Calculated properties

Heusler GaTaRu₂ by r²SCAN → net magnetic moment 0.00 μB per atom
hexagonal Ga₂S₃ by r²SCAN → net magnetic moment 0.00 μB per atom